gas-phase reaction [AlH2I]2 → 2 AlH2I by a collision-limit estimate on PBE0-D3(BJ) (remark: not checked against measurements) -> log10 of an upper bound on the high-pressure rate constant in s⁻¹ (200 °C) 3.6, log10 of an upper bound on the high-pressure rate constant in s⁻¹ (300 °C) 6.2, log10 of an upper bound on the high-pressure rate constant in s⁻¹ (400 °C) 8.0
the gas-phase reaction Hf(OMe)4(OMe2) → Hf(OMe)4 + Me2O by a collision-limit estimate on ωB97M-V//PBE0-D3(BJ) (remark: not checked against measurements) -> log10 of an upper bound on the high-pressure rate constant in s⁻¹ (200 °C) 12.0, log10 of an upper bound on the high-pressure rate constant in s⁻¹ (300 °C) 12.9
gas-phase reaction CaCl2 → CaCl + Cl by a collision-limit estimate on ωB97M-V//PBE0-D3(BJ) (remark: not checked against measurements) -> log10 of an upper bound on the high-pressure rate constant in s⁻¹ (200 °C) -38.1, log10 of an upper bound on the high-pressure rate constant in s⁻¹ (300 °C) -28.6, log10 of an upper bound on the high-pressure rate constant in s⁻¹ (400 °C) -21.9
gas-phase reaction AsH2(tBu) → AsH(tBu) + H by a collision-limit estimate on PBE0-D3(BJ) (remark: not checked against measurements) -> log10 of an upper bound on the high-pressure rate constant in s⁻¹ (200 °C) -16.1, log10 of an upper bound on the high-pressure rate constant in s⁻¹ (300 °C) -10.4, log10 of an upper bound on the high-pressure rate constant in s⁻¹ (400 °C) -6.3
the gas-phase reaction AlH2Et → AlH2 + Et by a collision-limit estimate on PBE0-D3(BJ) (remark: not checked against measurements) -> log10 of an upper bound on the high-pressure rate constant in s⁻¹ (200 °C) -14.8, log10 of an upper bound on the high-pressure rate constant in s⁻¹ (300 °C) -9.0, log10 of an upper bound on the high-pressure rate constant in s⁻¹ (400 °C) -4.9
gas-phase reaction V(OSiMe3)4 → V(OSiMe3)3 + OSiMe3 by a collision-limit estimate on PBE0-D3(BJ) (remark: not checked against measurements) -> log10 of an upper bound on the high-pressure rate constant in s⁻¹ (200 °C) -22.1, log10 of an upper bound on the high-pressure rate constant in s⁻¹ (300 °C) -14.5, log10 of an upper bound on the high-pressure rate constant in s⁻¹ (400 °C) -9.1
gas-phase reaction SiMe3Cl → SiMe3 + Cl by a collision-limit estimate on r2SCAN-D4//PBE0-D3(BJ) (remark: not checked against measurements) -> log10 of an upper bound on the high-pressure rate constant in s⁻¹ (200 °C) -35.9, log10 of an upper bound on the high-pressure rate constant in s⁻¹ (300 °C) -26.7, log10 of an upper bound on the high-pressure rate constant in s⁻¹ (400 °C) -20.2
the gas-phase reaction Ba(dmap)2 → Ba(dmap) + dmap, dmap: 1-dimethylamino-2-propoxo by a collision-limit estimate on CCSD(T)//PBE0-D3(BJ) (remark: not checked against measurements) -> log10 of an upper bound on the high-pressure rate constant in s⁻¹ (200 °C) -27.4, log10 of an upper bound on the high-pressure rate constant in s⁻¹ (300 °C) -18.9, log10 of an upper bound on the high-pressure rate constant in s⁻¹ (400 °C) -12.9